According to r2SCAN meta-GGA, Cl substituting for Se (site 1 of 4) in Pt5Se8Te2 in P-1 (1 in 16) has a density of states within about 0.4 eV of the Fermi level of 0.293 states/eV per atom.

At the vdW-DF3-opt1 level, tetragonal Zr₅TiZn₄ in P4/mmm shows a density of states within about 0.4 eV of the Fermi level of 0.865 states/eV per atom.

At the r2SCAN meta-GGA level, a neutral Pt-on-Si antisite defect in tetragonal CaPt₂ZnSi in P4/nmm (30-atom cell) shows a density of states within about 0.4 eV of the Fermi level of 0.404 states/eV per atom.

According to r2SCAN meta-GGA, a neutral Mo-on-W antisite defect (site 2 of 2) in orthorhombic TiW₂MoAl₁₂ in Pmm2 (32-atom cell) has a density of states within about 0.4 eV of the Fermi level of 0.358 states/eV per atom.

According to HSE06 hybrid DFT, a neutral Cu vacancy in rhombohedral Sc₄IrNiCu₂ in R3̄m (32-atom cell) has a density of states within about 0.4 eV of the Fermi level of 0.536 states/eV per atom.

At the DFT (PBEsol) level, a neutral Co vacancy (14-fold site) in tetragonal TiFe₂Co₅ in I4/mmm (32-atom cell) shows a density of states within about 0.4 eV of the Fermi level of 0.966 states/eV per atom, a spin polarisation near the Fermi level of -55.62 %, a net spin moment of the cell of 42.63 μB and a largest spin moment on one atom of 2.695 μB.

At the r2SCAN meta-GGA level, Cu substituting for In in alpha′-Ag3In in Pm-3m (1 in 8) shows a density of states within about 0.4 eV of the Fermi level of 0.285 states/eV per atom.

At the r2SCAN meta-GGA level, Hg substituting for In (10-fold site) in BaRh2In9 in P6/mmm (1 in 18) shows a density of states within about 0.4 eV of the Fermi level of 0.244 states/eV per atom.

At the r2SCAN meta-GGA level, a neutral Co vacancy (next to 2 Al and 10 Co) in hexagonal Co₅Al in P6̄2m (36-atom cell) shows a density of states within about 0.4 eV of the Fermi level of 0.818 states/eV per atom, a spin polarisation near the Fermi level of -61.78 %, a net spin moment of the cell of 47.92 μB and a largest spin moment on one atom of 1.859 μB.

At the DFT (PBEsol) level, H substituting for O in infinite-layer SrCuO2 in P4/mmm (1 in 16) shows a density of states within about 0.4 eV of the Fermi level of 0.177 states/eV per atom.

At the r2SCAN+SOC level, W substituting for Ti (site 2 of 3) in Ti5Pd in Cmmm (1 in 20) shows a density of states within about 0.4 eV of the Fermi level of 1.269 states/eV per atom.

At the optPBE-vdW level, an Au-for-Pd substitution (site 3 of 3) in tetragonal Ti₄Pd₅Zn in P4/mmm (1 in 20) shows a density of states within about 0.4 eV of the Fermi level of 1.036 states/eV per atom.

At the r2SCAN meta-GGA level, a Hf-for-Ti substitution (next to 12 Nb and 2 Ti) in orthorhombic Ti₃Nb₁₃ in Amm2 (1 in 6) shows a density of states within about 0.4 eV of the Fermi level of 1.396 states/eV per atom.

At the rVV10 level, a neutral S-on-Se antisite defect in monoclinic Pt₂S₂SeTe in P2/m (24-atom cell) shows a density of states within about 0.4 eV of the Fermi level of 0.297 states/eV per atom.

According to DFT (PBEsol), a neutral Mo vacancy (3-fold site) in TaMoC2 in P-6 (36-atom cell) has a density of states within about 0.4 eV of the Fermi level of 0.334 states/eV per atom.

According to HSE06 hybrid DFT, an In-for-Sn substitution in rhombohedral PtAu₂Sn₃ in R3̄c (1 in 12) has a density of states within about 0.4 eV of the Fermi level of 0.300 states/eV per atom.